Crystal & Case & Method & Remark & Result \\
\hline
methylated amorphous SiO2 with 2.8 Si-CH3/nm² and 1.4 OH/nm² (model of SiOCH) & reaction O-H* + Ir(acac)3 → O-Ir(acac)2* + Hacac (Ir(acac)3 = tris(acetylacetonato)iridium) at a full inhibitor layer of (dimethylamino)trimethylsilane (bound by SiMe3(NMe2) + H* → SiC3H9* + C2H7N; 0.7 per nm²), 1.45 nm² slab cell, gas phase at 10 Pa & transition-state theory on r2SCAN+rVV10 & not checked against measurements; crowded by its periodic images; one patch of a glass that a learned potential made; the slab may have a lower form; with estimated vibrations & log10 of the net rate per site in s⁻¹, ignoring competing reactions (150 °C) -25.9; log10 of the net rate per site in s⁻¹, ignoring competing reactions (250 °C) -20.9; log10 of the net rate per site in s⁻¹, ignoring competing reactions (350 °C) -17.6 \\
a-HfO2 with an OH site density of 6.7 sites/nm² & reaction [C6H6N]* + HfCp(OMe)3 → OMe* + [C6H6N]Hf(C5H5)(OMe)2 (HfCp(OMe)3 = (cyclopentadienyl)trimethoxohafnium) at a full inhibitor layer of aniline (bound by aniline + OH* → C6H6N* + H2O; 4.2 per nm²), 1.19 nm² slab cell, gas phase at 10 Pa & transition-state theory on optB88-vdW//r2SCAN+rVV10 & not checked against measurements; one patch of a glass that a learned potential made; with estimated vibrations & log10 of the net rate per site in s⁻¹, ignoring competing reactions (150 °C) -16.8; log10 of the net rate per site in s⁻¹, ignoring competing reactions (250 °C) -14.9; log10 of the net rate per site in s⁻¹, ignoring competing reactions (350 °C) -13.6 \\
clean Cu(111) & reaction TiI4 → TiI3* + I* at a full inhibitor layer of aniline (bound by aniline → C6H6N* + ½ H2; 5.4 per nm²), 1.48 nm² slab cell, gas phase at 10 Pa & transition-state theory on r2SCAN+rVV10 & not checked against measurements; from a constrained structure, not a true saddle; its electronic state is in doubt; the final products' energy is unknown; with estimated vibrations & log10 of the net rate per site in s⁻¹, ignoring competing reactions (250 °C) -36.4; log10 of the net rate per site in s⁻¹, ignoring competing reactions (400 °C) -28.4; log10 of the net rate per site in s⁻¹, ignoring competing reactions (550 °C) -23.3 \\
pristine TiN(100) & reaction 4 PC8H18O3* → P2C16H34O5* + PC8H19O3* + PC8H17O3* + H2O* at a full inhibitor layer of octylphosphonic acid (bound by OctPO3H2 → PC8H18O3* + ½ H2; 5.0 per nm²), slab cell with a surface area of 1.78 nm² & transition-state theory on rev-vdW-DF2//r2SCAN+rVV10 & r2SCAN+rVV10 missed its lab check on layers' densities and losses; a higher saddle may lie on the way; faster ways of decomposing weren't searched; other bonds change too; the product can fall back, so it assumes a further step that takes 1 s; the products may lie far above their lowest places; the saddle may be that of another motion; with estimated vibrations & log10 of the net rate per site in s⁻¹, ignoring competing reactions (150 °C) -13.9; log10 of the net rate per site in s⁻¹, ignoring competing reactions (250 °C) -11.2; log10 of the net rate per site in s⁻¹, ignoring competing reactions (350 °C) -9.4; log10 of the net rate per site in s⁻¹, ignoring competing reactions (450 °C) -8.2 \\